{"compound": "Hf3TiSe8", "system": "free-standing 2D crystal, +1% in-plane uniaxial strain perpendicular to the shortest lattice vector, other dimensions fixed", "method": "rev-vdW-DF2", "electron affinity (EA) [eV]": 5.4}
{"compound": "WSSe", "system": "sheet, +2% biaxial strain in its plane", "method": "HSE03", "remark": "doubtful", "electron affinity (EA) [eV]": 3.6}
{"compound": "Mn2AsPS6", "system": "sheet", "method": "HSE03", "remark": "doubtful", "electron affinity (EA) [eV]": 4.3}
{"compound": "GeBi2Te4", "system": "free-standing 2D crystal, biaxial strain ε∥ = +2%", "method": "vdW-DF-cx", "remark": "doubtful", "electron affinity (EA) [eV]": 5.2}
{"compound": "SnGeS2", "system": "sheet", "method": "rev-vdW-DF2", "electron affinity (EA) [eV]": 4.0}
{"compound": "BiPS3", "system": "free-standing 2D crystal", "method": "PBEsol", "electron affinity (EA) [eV]": 5.2}
{"compound": "Sb4Ga2Se6Te3", "system": "free-standing 2D crystal, biaxial strain ε∥ = +1%", "method": "PBE", "remark": "doubtful", "electron affinity (EA) [eV]": 4.5}
{"compound": "ZrSSe", "system": "free-standing 2D crystal", "method": "HSE03", "electron affinity (EA) [eV]": 5.1}